DFT results

Calculations on a 2D sheet of SnGeSb₄Te₈ with RPBE yield a calculated band gap of 0.22 eV.
With PET-MAD-S 1.6 (machine-learned potential), we obtain for PbHg3Zn2S6 (P3m1) an energy of formation of -0.49 eV/atom.
Calculations on P₄O₃S₃ (C2) with PBE+D3(BJ) yield a bulk modulus of 21 GPa.
With DFT (PBEsol), we obtain for Au₃Ga (Pm3̄m) (remark: without LO-TO splitting) a top optical phonon of 141 cm-1.
Calculations on α-gallium(III) oxide (R3̄c) (under biaxial strain of -1.5% in the (0001) plane) with GFN1-xTB (tight binding) yield an energy relative to the unstrained cell of 4.407 meV/atom and a mean in-plane stress, positive in tension of -4.636 GPa.
Calculations on Ta₂Se₈I (I422) (under biaxial strain of -0.8% in the (001) plane) with DFT (PBEsol) yield an energy relative to the unstrained cell of 0.670 meV/atom and a mean in-plane stress, positive in tension of -0.533 GPa.
Calculations on baddeleyite-type titanium dioxide (under biaxial strain of +1.6% in the (001) plane) with DFT (PBEsol) (remark: doubtful) yield a mean electron mass of 1.85 m_e. As measured, unstrained TiO2 (anatase, I41/amd) has an electron mass of 1 m_e (smallest effective mass, slightly oxygen-deficient).
Calculations on SnSi2 (Fm-3m) with MS2 (remark: doubtful: it includes the strain energy of another functional's geometry) yield an energy relative to the P3m1 structure of 723.5 meV/atom.